First-principles data

Calculations on tetragonal AlC₂CdLu (P4̄m2) with PET-OMAD-S (machine-learned potential) yield a volume of 15.7 Å³/atom.
With r²SCAN, we obtain for rhombohedral ordered Cd₀.₅Zn₀.₅SiO₃ (R3) ([11̄00] axis strained uniaxially by -1.5%) a computed smallest direct gap of 3.876 eV.
Calculations on monoclinic ordered Mo₀.₅W₀.₅B₄ (C2/m) ([001] axis strained uniaxially by +1.2%) with GGA-PBEsol yield a lattice constant a of 7.581 Å, a lattice constant b of 2.943 Å, a lattice constant c of 7.690 Å, a density of 7.171 g/cm³, a mean distance to the nearest neighbour of 1.872 Å and a shortest distance from B to its first shell of neighbours of 1.787 Å.
With GGA-PBEsol, we obtain for monoclinic HfN₆Ti₃Zr₂ (Cm) (under biaxial strain of +3% in the (001) plane, other dimensions fixed) a density of states within about 0.4 eV of the Fermi level of 0.402 states/eV per atom, an energy relative to the unstrained cell of 36.79 meV/atom and a mean in-plane stress, positive in tension of 17.46 GPa.
With PET-OMat-S (machine-learned potential), we obtain for hexagonal ordered LaNi₄Al₀.₅Ga₀.₅ (P6̄m2) (shear strain of +2.25% between the [11̄00] and [0001] directions) an energy relative to the unstrained cell of 1.282 meV/atom and a shear stress of 1.216 GPa.
Calculations on CsCl-type YZn with r²SCAN yield a density of states within about 0.2 eV of the Fermi level of 0.898 states/eV per atom and a mean Fermi velocity of 3.891 10⁵ m/s.
Calculations on NaBaBi (P-62m) (+1.5% biaxial strain in the (0001) plane) with GGA-PBEsol yield a strain normal to the (0001) plane of -0.942 %.
Calculations on Mg3Ag4In (R-3m) with SevenNet-l3i5 (machine-learned potential) yield a volume of 19.0 Å³/atom.
With GGA-PBEsol, we obtain for orthorhombic Ba₂O₆SnTi (Amm2) (remark: doubtful) a hole mass (harmonic mean over directions) of 1.116 m_e.
With GGA-PBEsol, we obtain for GaInN2 (P4/mmm) a volume of 11.2 Å³/atom.
Calculations on tetragonal BaLi₄N₂ (I4₁/amd) with MACE-MPA-0 (machine-learned potential) yield a volume of 15.2 Å³/atom.
With GFN1-xTB (tight binding), we obtain for orthorhombic ordered W₀.₇₅Mo₀.₂₅Se₂ (Imm2) (under biaxial strain of -1% in the (001) plane) a hole mass (harmonic mean over directions) of 1.114 m_e.
With GW (G0W0 from PBEsol), we obtain for InAlN2 (P3m1) a computed band gap of 1.93 eV. Experimentally, Al0.5In0.5N (alloy, wurtzite, P63mc) has an optical gap of 2.56 eV (film, sputtered on sapphire, degenerate n-type 10^20-10^21 cm-3, Burstein-Moss shifted).
With AM05, we obtain for HfSiO4 (P-6m2) a mean electron effective mass of 0.66 m_e.
Calculations on MnAlO3 (P-1) (+1.2% biaxial strain in the (001) plane) with MACE-MPA-0 (machine-learned potential) yield a volume of 10.0 Å³/atom.
With GGA-PBE, we obtain for TaP (P-6m2) a density of 11.05 g/cm³, a mean distance to the nearest neighbour of 2.541 Å, a lattice constant a of 3.321 Å, a lattice constant c of 3.336 Å and a mean distance from the Ta site to its 6 nearest neighbours of 2.541 Å. As measured, TaP (I41md) has a density of 11.1 g/cm³ (given as specific gravity).
Calculations on GeSi2O6 (C2) (+1.5% biaxial strain in the (010) plane, other dimensions held) with HSE06@PBE yield a computed band gap of 6.22 eV.
Calculations on rhombohedral AlGaInO₆Sc (R3) ([0001] axis strained uniaxially by +0.5%) with DFT-LDA yield a computed band gap of 2.99 eV.
Calculations on a two-dimensional crystal of Se₆Sn₂Zr with GGA-PBEsol yield an electron affinity of 5.60 eV.
With PET-OMat-S (machine-learned potential), we obtain for monoclinic ordered Cd₀.₅Zn₀.₅WO₄ (P2) ([010] axis strained uniaxially by +3%) an energy relative to the unstrained cell of 3.043 meV/atom and a uniaxial stress, positive in tension of 2.384 GPa.
With vdW-DF, we obtain for a sheet of NbWSe4 (+1.5% biaxial strain in its plane) a density of states within about 0.2 eV of the Fermi level of 0.537 states/eV per atom.
With GGA-PBE, we obtain for tetragonal O₆Pb₂SnZr (P4/mmm) (at 9 GPa) a volume of 13.6 Å³/atom.
Calculations on orthorhombic ordered Ge₀.₆₂₅Sn₀.₃₇₅ (Pmm2) with PET-MAD-S 1.6 (machine-learned potential) yield a volume of 27.5 Å³/atom.
Calculations on KAgGeF6 (F-43m) with PBE+D3(BJ) yield a volume of 17.4 Å³/atom.
Calculations on trigonal CInScTa (P3m1) (P3m1 chemical order, 33% hetero-pairs) with GGA-PBE yield a computed band gap of 0.00 eV.
Calculations on elemental ruthenium (under biaxial strain of -1.5% in the (101̄0) plane) with GFN1-xTB (tight binding) yield an energy relative to the unstrained cell of 10.32 meV/atom and a mean in-plane stress, positive in tension of -8.196 GPa.
Calculations on hexagonal MoN₂Ti (P6̄m2) with GGA-PBE yield a volume of 10.0 Å³/atom.
With GGA-PBE, we obtain for monoclinic GeNa₂O₂ (C2/c) a computed band gap of 1.82 eV.
With DFT-LDA, we obtain for orthorhombic Al₂CoCu (Cmmm) (remark: doubtful) a density of states within about 0.4 eV of the Fermi level of 0.605 states/eV per atom.
Calculations on hexagonal AlNiY (P6̄2m) with GGA-PBEsol yield a volume of 17.6 Å³/atom.
With PET-OMAD-S (machine-learned potential), we obtain for rhombohedral lithium gallium diselenide (R3m) (shear strain of +3.6% between the [11̄00] and [0001] directions) (remark: without LO-TO splitting) a highest zone-center phonon frequency of 435 cm-1.
Calculations on rhombohedral diantimony trisulfide (R3̄m) (under biaxial strain of +2.4% in the (0001) plane) with r2SCAN+D3(BJ) yield an energy relative to the unstrained cell of 9.531 meV/atom and a mean in-plane stress, positive in tension of 2.591 GPa.